With r2SCAN molecular dynamics, we obtain for the recoil ejection of Mo from the surface of 1L MoS₂ with 1.4 F_S substitutions per nm² (kick along the outward normal to Mo, 5 Mo-S and 1 Mo-F bonds to the surface, 1.58 Å below the highest atom, 1.40 nm² cell at 0 K, one trajectory at 17.59 eV recoil) a local magnetic moment in the atomic spheres of the Mo at 95.71 fs of 3.45 μ_B, a local magnetic moment in the atomic spheres of the Mo at 115.32 fs of 3.75 μ_B, a local magnetic moment in the atomic spheres of the Mo at 144.74 fs of 4.25 μ_B, a local magnetic moment in the atomic spheres of the Mo at 180.7 fs of 4.48 μ_B and a local magnetic moment in the atomic spheres of the Mo at 226.47 fs of 4.50 μ_B.